a-InGaZnO (In:Ga:Zn = 5:1:3), O atom (bonded to 4 In at 2.15 to 2.30 Å), defect-free quenched configuration #1 by HSE06 on r2SCAN geometries (remark: such values missed their lab check; a learned potential made the glass) → quadrupole coupling C_Q of ¹⁷O 2.78 MHz
low-density amorphous structure of InGaZnO$_4$ at 4.75 grams per cubic centimetre, O atom (bonded to 1 Ga and 2 Zn; to 1 In, 1 Ga and 2 Zn without the defect; 3.02 Å from the defect) at an O vacancy (charge 0; the missing O was bonded to 1 In and 2 Zn; nearest metals In at 2.0 Å, Zn at 2.2 Å, Zn at 2.6 Å, Ga at 3.1 Å and Ga at 3.3 Å) by LAK on r2SCAN geometries (remark: such values missed their lab check; a learned potential made the glass; includes a lasting rearrangement of the glass) → quadrupole coupling C_Q of ¹⁷O 3.62 MHz